{"formula": "orthorhombic B1 F1 N2 Sr2", "sg": "No. 62", "case": "point defect Na_Sr (9-fold site), 1 out of 16", "xc": "DFT-r2SCAN", "a [Å]": 9.873, "length of lattice vector b [Å]": 3.886, "c-axis lattice parameter [Å]": 10.20, "mean dopant–neighbour distance over the 9 closest atoms [Å]": 2.779, "change in average atomic volume [%]": -0.418}
{"formula": "La2AgCu", "sg": "Pmn21", "case": "Pt substituting for Ag, 1 in 8", "xc": "DFT-r2SCAN", "a [Å]": 4.780, "length of lattice vector b [Å]": 7.672, "c-axis lattice parameter [Å]": 5.809, "mean dopant–neighbour distance over the 9 closest atoms [Å]": 3.042, "change in average atomic volume [%]": -0.725}
{"formula": "rutile SnO2", "sg": "No. 136", "case": "point defect Mn_Sn, 1 out of 8", "xc": "DFT-r2SCAN", "a [Å]": 4.718, "c-axis lattice parameter [Å]": 3.163, "mean dopant–neighbour distance over the 6 closest atoms [Å]": 1.939, "change in average atomic volume [%]": -2.921}
{"formula": "CoNi4Si10", "sg": "C2/m", "xc": "DFT-r2SCAN", "a [Å]": 6.565, "length of lattice vector b [Å]": 3.790, "c-axis lattice parameter [Å]": 15.62}
{"formula": "orthorhombic ordered InP0.25As0.75", "sg": "No. 31", "xc": "DFT-HSE06", "a [Å]": 4.284, "length of lattice vector b [Å]": 17.14, "c-axis lattice parameter [Å]": 6.048, "density [g/cm³]": 5.348, "mean nearest-neighbour distance [Å]": 2.608, "shortest interatomic distance [Å]": 2.565}
{"formula": "trigonal ordered Sr0.5Ca0.5AuSn", "sg": "No. 164", "xc": "DFT-PBEsol", "a [Å]": 4.777, "c-axis lattice parameter [Å]": 7.497, "density [g/cm³]": 8.508, "mean nearest-neighbour distance [Å]": 2.945, "shortest interatomic distance [Å]": 2.760}
{"formula": "rhombohedral Al1 In6 P7", "sg": "No. 160", "case": "point defect Zn_In (site 4 of 6), 16.7% Zn substitution", "xc": "DFT-r2SCAN", "a [Å]": 4.087, "c-axis lattice parameter [Å]": 69.90, "mean dopant–neighbour distance over the 4 closest atoms [Å]": 2.416, "change in average atomic volume [%]": -3.582}
{"formula": "alpha-Sn", "sg": "No. 227", "case": "point defect Mo_Sn, 1 out of 32", "xc": "DFT-r2SCAN", "a [Å]": 6.548, "mean dopant–neighbour distance over the 4 closest atoms [Å]": 2.729, "change in average atomic volume [%]": -0.888}
{"formula": "triclinic Bi2 Mg2 Sr1", "sg": "No. 2", "xc": "DFT-r2SCAN", "a [Å]": 4.688, "length of lattice vector b [Å]": 4.689, "c-axis lattice parameter [Å]": 7.608}
{"formula": "tetragonal Fe1 K2 O6 Ti1", "sg": "No. 99", "xc": "DFT-r2SCAN", "a [Å]": 3.604, "c-axis lattice parameter [Å]": 10.63}
{"formula": "rhombohedral O11 Ta2 W2", "sg": "No. 166", "case": "point defect Hf_Ta, 1 out of 4", "xc": "r2SCAN+D3(BJ)", "a [Å]": 5.680, "c-axis lattice parameter [Å]": 25.38, "mean dopant–neighbour distance over the 6 closest atoms [Å]": 2.050, "change in average atomic volume [%]": 2.077}
{"formula": "Mg3GeSi4N8", "sg": "C2", "xc": "DFT-HSE06", "a [Å]": 6.613, "length of lattice vector b [Å]": 7.861, "c-axis lattice parameter [Å]": 6.719}
{"formula": "monoclinic Ni1 Pt2 Ru3", "sg": "No. 8", "xc": "DFT-PBEsol", "a [Å]": 9.784, "length of lattice vector b [Å]": 2.705, "c-axis lattice parameter [Å]": 6.302, "density [g/cm³]": 15.43, "mean nearest-neighbour distance [Å]": 2.616, "conventional unit-cell parameter β [°]": 103.8}
{"formula": "tetragonal La2 Pt3 Sc1 Si4", "sg": "No. 115", "xc": "DFT-r2SCAN", "a [Å]": 4.264, "c-axis lattice parameter [Å]": 10.58}
{"formula": "tetragonal ordered Mg0.25Cd0.25Zn0.5O", "sg": "No. 82", "case": "point defect Ga_Cd, 1 out of 5", "xc": "DFT-r2SCAN", "a [Å]": 4.655, "c-axis lattice parameter [Å]": 9.336, "mean dopant–neighbour distance over the 4 closest atoms [Å]": 1.883, "change in average atomic volume [%]": -1.137}
{"formula": "orthorhombic AgCNS", "case": "point defect Fe_Ag, 1 out of 8", "xc": "DFT-PBEsol", "a [Å]": 6.830, "length of lattice vector b [Å]": 11.18, "c-axis lattice parameter [Å]": 4.034, "mean dopant–nearest-neighbour distance [Å]": 1.877, "change in average atomic volume [%]": -2.628}
{"formula": "In7GaP4As4", "sg": "Pmm2", "xc": "DFT-r2SCAN", "a [Å]": 8.411, "length of lattice vector b [Å]": 8.425, "c-axis lattice parameter [Å]": 5.944}
{"formula": "ε-Co3N", "case": "point defect O_N, 1 out of 6", "xc": "DFT-PBEsol", "a [Å]": 4.487, "c-axis lattice parameter [Å]": 4.272, "mean dopant–neighbour distance over the 6 closest atoms [Å]": 1.903, "change in average atomic volume [%]": 0.936}
{"formula": "rhombohedral Mg1 Sr5", "sg": "No. 155", "case": "point defect Hf_Sr (next to 3 Mg and 9 Sr), 1 out of 20", "xc": "DFT-r2SCAN", "a [Å]": 7.027, "c-axis lattice parameter [Å]": 20.05, "mean dopant–neighbour distance over the 12 closest atoms [Å]": 3.777, "change in average atomic volume [%]": -4.162}
{"formula": "YAg2GaAl", "sg": "P4/nmm", "xc": "DFT-r2SCAN", "a [Å]": 4.178, "c-axis lattice parameter [Å]": 11.27, "density [g/cm³]": 6.779, "mean nearest-neighbour distance [Å]": 2.682, "shortest interatomic distance [Å]": 2.496}
{"formula": "monoclinic As3 Ga5 In2 P4", "sg": "No. 8", "xc": "DFT-r2SCAN", "a [Å]": 17.50, "length of lattice vector b [Å]": 4.001, "c-axis lattice parameter [Å]": 9.808}
{"formula": "hexagonal La3 Rh1 Sn2 Zn3", "sg": "No. 189", "xc": "DFT-r2SCAN", "a [Å]": 7.250, "c-axis lattice parameter [Å]": 4.774, "density [g/cm³]": 7.284, "mean nearest-neighbour distance [Å]": 2.774, "mean separation ⟨d⟩ between tin and its 9 closest neighbors [Å]": 3.178}
{"formula": "trigonal Cr1 Mo2 S2 Se4", "sg": "No. 156", "xc": "r2SCAN+rVV10", "remark": "not the ground state; doubtful", "a [Å]": 3.224, "c-axis lattice parameter [Å]": 19.72}
{"formula": "orthorhombic ordered Sn0.125Ge0.125Si0.75", "sg": "No. 38", "case": "point defect In_Ge, 1 out of 4", "xc": "DFT-r2SCAN", "a [Å]": 3.983, "length of lattice vector b [Å]": 7.906, "c-axis lattice parameter [Å]": 11.37, "mean dopant–neighbour distance over the 4 closest atoms [Å]": 2.583, "change in average atomic volume [%]": 1.315}
{"formula": "orthorhombic Au2 Mn1", "sg": "No. 62", "xc": "DFT-PBEsol", "a [Å]": 5.666, "length of lattice vector b [Å]": 3.983, "c-axis lattice parameter [Å]": 8.518}
{"formula": "triclinic C7 Hf3 Nb1 Ta3", "sg": "No. 1", "case": "point defect Cl_C (site 4 of 7), 1 out of 14", "xc": "DFT-r2SCAN", "a [Å]": 3.246, "length of lattice vector b [Å]": 5.626, "c-axis lattice parameter [Å]": 9.703, "mean dopant–neighbour distance over the 6 closest atoms [Å]": 2.536, "change in average atomic volume [%]": 3.610}
{"formula": "orthorhombic Cu2 Se2 Sn1 Te2 Zn1", "sg": "No. 42", "xc": "DFT-r2SCAN", "a [Å]": 8.320, "length of lattice vector b [Å]": 8.417, "c-axis lattice parameter [Å]": 11.80}
{"formula": "CuAl2O4 spinel", "xc": "DFT-r2SCAN", "a [Å]": 8.072, "lab value": "a = 8.06 Å (spinel structure)"}
{"formula": "orthorhombic Al2 N1 P1", "sg": "No. 26", "case": "point defect C_P, 6.25% C substitution", "xc": "DFT-r2SCAN", "a [Å]": 3.421, "length of lattice vector b [Å]": 6.046, "c-axis lattice parameter [Å]": 5.606, "mean dopant–neighbour distance over the 4 closest atoms [Å]": 1.992, "change in average atomic volume [%]": -1.718}
{"formula": "hexagonal Hf1 Ni6 Ta1", "sg": "No. 187", "case": "point defect Pt_Ni (site 1 of 2), 1 out of 18", "xc": "DFT-r2SCAN", "a [Å]": 5.185, "c-axis lattice parameter [Å]": 4.284, "mean dopant–neighbour distance over the 12 closest atoms [Å]": 2.640, "change in average atomic volume [%]": 1.873}
{"formula": "orthorhombic F1 H1 O1 Zn1", "sg": "No. 62", "case": "point defect Al_Zn, 1 out of 8", "xc": "DFT-r2SCAN", "a [Å]": 10.36, "length of lattice vector b [Å]": 3.137, "c-axis lattice parameter [Å]": 4.682, "mean dopant–neighbour distance over the 6 closest atoms [Å]": 1.875}
{"formula": "triclinic Br1 I1 S2 Zr1", "sg": "No. 2", "xc": "HSE06+D3", "a [Å]": 6.946, "length of lattice vector b [Å]": 7.024, "c-axis lattice parameter [Å]": 7.497, "density [g/cm³]": 4.091, "mean nearest-neighbour distance [Å]": 2.464, "avg. interlayer spacing [Å]": 6.850}